r²SCAN run on TaCr2Si6 [C222] finished: calculated Eg = 0.00 eV
r²SCAN run on Co2ZnB [C2/m] finished: 44 component of the elastic stiffness tensor in Voigt notation = 82.4 GPa, 55 component of the elastic stiffness tensor in Voigt notation = 90.1 GPa, 66 component of the elastic stiffness tensor in Voigt notation = 142 GPa, 15 component of the elastic stiffness tensor in Voigt notation = 24.2 GPa, 25 component of the elastic stiffness tensor in Voigt notation = -3.7 GPa, 35 component of the elastic stiffness tensor in Voigt notation = 3.6 GPa
r²SCAN run on NiCu [C2/m] finished: modulus of rigidity = 68.5 GPa, Young's modulus of elasticity = 184 GPa, lateral contraction ratio ν = 0.34, crystal density = 9.30 g/cm³, hydrostatic bulk modulus = 191 GPa, Ranganathan–Ostoja-Starzewski anisotropy index = 0.41 [observed: Cu0.5Ni0.5 (alloy, Fm-3m): Young's modulus 200 GPa (film, homogeneous annealed foil, (111) texture, in-plane, microtensile test)]
r2SCAN+rVV10 run on C16H17BrClNO2 [P-1] finished: CBM effective mass = 3.90 m0